Task: estimate the r²SCAN result for a C_{i} center in zinc-blende Si0.5Ge0.5 (an ordered alloy, charge 0, C2v symmetry, local vibrational mode: the highest of 3).
Answer: ω_harm 980 cm^-1, harmonic wavenumber for a supercell of 64 lattice sites with single-k-point sampling 1004 cm^-1 and ω_harm (¹²C → ¹³C at the defect's C) 948 cm^-1

Q: What does ωB97M-V//ωB97X-D3(BJ) give for gaseous Mo(C4H6)(CO)2 (name: (butadiene)dicarbonylmolybdenum)?
A: The ground state multiplicity M is 1.

Task: estimate the r²SCAN result for an ordered alloy with Cd on 1 of 8 Ga sites in GaAs [F-43m] (neutral Ga7CdAs8 cell of symmetry F-43m, in tension along [111], other stresses relaxed).
Answer: volume change at 1% tensile strain 0.5 %, volume change at 2.5% tensile strain 1.2 %, volume change at 5% tensile strain 2.6 %, volume change at 7.5% tensile strain 4.1 %, volume change at 10% tensile strain 5.9 % and volume change at 12.5% tensile strain 7.8 %

Task: estimate the r2SCAN + Kubo-Greenwood on PBEsol geometries result for a random distribution of interstitial oxygen in RuSi (ruthenium monosilicide) [Pm-3m, cubic] (defect-to-lattice-site ratio 11.8:100, frozen ions, orientationally averaged) (remark: not checked against measurements; the true value may be far higher, owing to localization; many defects may have changed form on relaxing; a cell changed shape, which a film might not allow).
Answer: residual electrical resistivity 399 micro-ohm cm and specific residual resistivity of the defects ρ0/c 34 μΩ cm per % of sites

Task: estimate the r²SCAN result for a B_{i} center in quartz (silicon(IV) oxide) [P3_221, trigonal] (charge +1, C1 symmetry, local vibrational mode: the highest of 3) (remark: its lab check passed, but had no case like this; the structure may be metastable in r2SCAN).
Answer: ω_harm 1601 cm^-1, ω_harm (defect B: ¹¹B → ¹⁰B) 1652 cm^-1 and harmonic LVM frequency with one ¹⁶O located 1.30 Å from the defect B replaced by ¹⁸O 1580 cm^-1

Task: estimate the r2SCAN+rVV10//rev-vdW-DF2 result for adsorbed CO on Al/Ir-terminated IrAl(110) (remark: the same calculation in rev-vdW-DF2 missed its lab check).
Answer: chemisorption or physisorption energy (negative if bound) -2.42 eV and ΔE_form with CH4, H2O and H2 gases as the energy reference 0.65 eV

Task: estimate the transition-state theory on r2SCAN+rVV10 result for the reaction N-[C2H6ClSi]* + HfCl4 → N-HfCl3* + [C2H6ClSi]Cl at a full inhibitor layer of dichlorodimethylsilane (bound by SiMe2Cl2 + H* → SiC2H6Cl* + HCl; 2.6 per nm²) on a-Si3N4 with an areal density of 4.3 per nm² for NH2 and 4.3 per nm² for NH (A = 1.16 nm², P = 10 Pa) (remark: not checked against measurements; a higher saddle may lie on the way; its edge-sharing tetrahedra may be unusually reactive; one patch of a glass that a learned potential made; the slab has a lower form; with estimated vibrations).
Answer: log10 of the net turnover frequency in s⁻¹ at 150 °C, neglecting competing reactions -32.1, log10 of the net turnover frequency in s⁻¹ at 250 °C, neglecting competing reactions -26.5 and log10 of the net turnover frequency in s⁻¹ at 350 °C, neglecting competing reactions -22.6

Q: What does B2GP-PLYP-D3(BJ)//ωB97X-D3(BJ) give for the gas-phase dissociative ionization e⁻ + SnHI3 → SnI3 + H⁺ + 2 e⁻ (remark: not checked against measurements)?
A: The thermochemical reaction threshold ΔE(0 K) is 16.11 eV.

Task: estimate the r2SCAN+rVV10 on rescaled rev-vdW-DF2 geometries result for the Ir_Ni defect 4.0 Å beneath the Ni/Si-terminated (111) surface of NiSi (b < a < c setting) (remark: the same calculation in rev-vdW-DF2 missed its lab check on pure metals).
Answer: E_sub (Ir from Ir(s), Ni to FM Ni(s)) -0.42 eV

Task: estimate the transition-state theory on optB88-vdW//r2SCAN+rVV10 result for the reaction SiH(NMe2)3 → Si(NMe2)3* + H* (SiH(NMe2)3 = tris(dimethylamino)silane) at a full inhibitor layer of aniline (bound by aniline → C6H6N* + ½ H2; 1.9 per nm²), less one molecule per cell, on clean ruthenium (0001) surface (A = 1.57 nm², P = 10 Pa) (remark: not checked against measurements; an upper limit; with estimated vibrations).
Answer: log10 of the net turnover frequency in s⁻¹ at 150 °C, neglecting competing reactions 4.3, log10 of the net turnover frequency in s⁻¹ at 250 °C, neglecting competing reactions 4.3 and log10 of the net turnover frequency in s⁻¹ at 350 °C, neglecting competing reactions 4.2

Q: What does RPBE on r2SCAN+rVV10 geometries give for isolated Sr atom on a suspended pristine 1T-PtS2 monolayer (remark: the same calculation in r2SCAN+rVV10 missed its lab check)?
A: The E_bind at the most favourable binding site, free-atom reference, positive when bound is 2.11 eV and the energy at the top of the pass-through barrier, relative to the atom far from the sheet is 1.63 eV.

Q: What does r²SCAN give for (Sr, Hf)-codoped w-GaN with Sr on 25% and Hf on 25% of cation sites (stress-free, Ga24Sr12Hf12N48 SQS supercell, one configuration) (remark: not checked against measurements)?
A: The cell length a is 3.497 angstrom and the cell parameter c is 5.425 angstrom.

Task: estimate the LDA result for a stack of MoS2, MoS2 and WS2 (bottom to top) in AbA CaC BcB stacking (stacking listed bottom to top, anions in uppercase, layers strained to a common in-plane lattice constant) (remark: not checked against measurements).
Answer: valence band edge referenced to the upper vacuum level -5.337 eV and EC − E_vac,top -4.337 eV

Task: estimate the PBEsol result for the rutile polymorph of TiO2 ((101) film strained 25% of the way to the lattice of IrO2, space group P21/c, the ideal rutile cell's axes, single domain at 0 K and fixed strain) (remark: the same calculation in r2SCAN+rVV10 missed its lab check; its symmetry isn't settled; undoped rutile TiO2 comes out much too soft).
Answer: cross-plane relative permittivity εr from the D–E chord between ±1 MV/cm 355, out-of-plane induced polarization at 1 MV/cm 31.33 μC/cm² and capacitive energy density at 1 MV/cm (E ⊥ film plane) 10.59 J/cm³

Q: What does scalar-relativistic r2SCAN give for a neutral He atom interacting with a neutral Zn atom in vacuum (most stable electronic state found within the spin-unrestricted approach)?
A: The total spin squared ⟨S²⟩ at an interatomic distance of 1.2 Å is 0.00, the total spin squared ⟨S²⟩ at an interatomic distance of 1.3 Å is 0.00, the total spin squared ⟨S²⟩ at an interatomic distance of 1.4 Å is 0.00, the total spin squared ⟨S²⟩ at an interatomic distance of 1.5 Å is 0.00, the total spin squared ⟨S²⟩ at an interatomic distance of 1.6 Å is 0.00 and the total spin squared ⟨S²⟩ at an interatomic distance of 1.8 Å is 0.00.

Q: What does r2SCAN+rVV10//rev-vdW-DF2 give for breakdown of SiCl3CH3 already adsorbed on tungsten (110) into CH3* and SiCl3* (remark: not checked against measurements)?
A: The energy of reaction with all species adsorbed separately is -1.85 eV.

Task: estimate the r2SCAN+rVV10 result for initially bare InP(110), after adsorbing 8.2 F per nm² (1.47 nm² cell) (remark: a rebuilt layer, which a real surface needn't reach; from a provisional projection).
Answer: average ICOHP of the F-In bonds for added F coordinated to 2 In -3.31 eV and ICOBI-derived mean bond order of F–In bonds formed by added F having 2 In in the first coordination shell 0.34

Q: What does r2SCAN-D4//ωB97X-D3(BJ) give for the gas-phase electron–SiHClI2 collision process yielding the SiClI2⁺ fragment ion, a neutral H atom and 2 free electrons (remark: not checked against measurements)?
A: The thermochemical reaction threshold ΔE(0 K) is 10.91 eV.

Task: estimate the LAK on r2SCAN geometries result for an In atom (bonded to 4 O and 1 H; to 5 O without the defect; 2.35 Å from the defect) at an O vacancy holding one H (charge +1; as H on metal; the missing O was bonded to 1 In, 2 Ga and 1 Zn; nearest metals Ga at 1.7 Å, In at 2.5 Å, Ga at 2.6 Å, Zn at 2.7 Å and Ga at 3.4 Å) in InGaZnO4 (amorphous, low density, 5.53 g/cm³) (remark: such values missed their lab check, which had only other elements; a learned potential made the glass).
Answer: ¹¹⁵In quadrupole coupling C_Q (eQV_zz/h) -231 MHz

Task: estimate the HSE06+D3(BJ)//r2SCAN+rVV10 result for a cluster of 4 Ti atoms on a WS2 monolayer (lowest-energy structure found, unreacted with the surface) (remark: the same calculation in r2SCAN+rVV10 missed its lab check).
Answer: per-atom dissociation energy of the supported cluster into isolated adatoms 1.12 eV and binding energy per atom relative to free atoms (positive = bound) 2.95 eV

Task: estimate the PBEsol ΔSCF on r2SCAN+rVV10 geometries result for an O atom (bonded to O, and to Ir of the surface; one of 2 alike) of intact adsorbed O3 on adsorbate-free Ir(111) (θ = 0.98 nm⁻²) (remark: at best metastable, as a reacted form is lower).
Answer: oxygen 1s electron binding energy below the Fermi level after calibration against a single experimental peak 530.76 eV

Task: estimate the ωB97X-D3(BJ) result for gaseous MoO2Cl(NH2)⁺ (doublet, cation of: amidochlorodioxomolybdenum).
Answer: center-to-ligand Mo-O separation 1.645 angstrom, interatomic distance d(Mo-Cl) 2.205 angstrom, interatomic distance d(Mo-N) 2.146 angstrom, θ_Cl-Mo-N 112 degrees, θ_Cl-Mo-O 113 degrees and θ_N-Mo-O 105 degrees

Task: estimate the r2SCAN+rVV10 result for t-phase Hf0.5Zr0.5O2 (P42/nmc) with 9.38% Be (cation-site basis) and 4.69% compensating O vacancies (O-site basis) (stress-free, Zr15Hf14Be3O61 SQS supercell, one configuration).
Answer: average AIM (Bader) charge of Be 1.76 e, average AIM (Bader) charge of Hf 2.73 e, average AIM (Bader) charge of Zr 2.69 e and average AIM (Bader) charge of O -1.37 e

Q: What does RPBE give for the Σ37 (610)[001] symmetric tilt grain boundary in rock-salt TiN (remark: not checked against measurements)?
A: The γGB is 1.655 J m⁻².